DFT results

F6 K1 Mn1 [#2]; r2SCAN+U; net magnetization 0.22 T
Mg1 Mn3 O7 [#148]; r2SCAN+U; net magnetization 0.88 T
Eu1 Nb2 O9 Ra3 [#164]; r2SCAN; net magnetization 0.35 T; spin polarization ratio at the Fermi level 98 %
G-phase Sc₆Ni₁₆Ge₇; r2SCAN; net magnetization 0.028 T; spin polarization ratio at the Fermi level 1 %